With WC, we obtain for La2YIn3S6 (space group C2/m) (+2.25% biaxial strain in the (010) plane) a harmonic mean of the directional hole effective masses of 0.362 m0.

Experiment gives Bi2Te3 (R-3m) a hole mass of 0.21 m_e (300 K). With LDA, we obtain for Bi2Te3 (space group P21/m) a harmonic mean of the directional hole effective masses of 0.464 m0.

Calculations on C13H10N4O5 (space group C2) (at 0.5 gigapascals) with r²SCAN+D3(BJ)-ATM (remark: doubtful) yield a harmonic mean of the directional hole effective masses of 3.328 m0.

Calculations on Li5PS4Cl2 (space group Amm2) with LDA yield a harmonic mean of the directional hole effective masses of 1.349 m0.

Calculations on CI3F (space group Pnma) (at 3 gigapascals) with r²SCAN+D3(BJ) (remark: doubtful) yield a harmonic mean of the directional hole effective masses of 0.873 m0.

Calculations on Sr4Li3AgTe4F4 (space group I-42m) with r2SCAN (remark: doubtful) yield a harmonic mean of the directional hole effective masses of 0.614 m0.

With v2-sregTM, we obtain for PbSnSe2 (space group Amm2) a harmonic mean of the directional hole effective masses of 0.171 m0.

With r²SCAN+rVV10, we obtain for C6H16I2N2Pd (space group C2/c) (at 3 gigapascals) (remark: doubtful) a harmonic mean of the directional hole effective masses of 1.653 m0.